Crystal & Symmetry & System & Method & Cell parameter a [Å] & Unit-cell parameter b [Å] & Lattice constant c [Å] & Mass density [g/cc] & Mean NN distance [Å] & Shortest Zr–X distance (X in the first shell) [Å] \\
\hline
monoclinic ordered Hf$_{0.5}$Zr$_{0.5}$Cl$_{4}$ & P2 & biaxial ε$_{∥}$ = +0.5%, (001) plane & PBE+D3(BJ) & 6.224 & 7.431 & 6.313 & 3.325 & 2.387 & 2.323 \\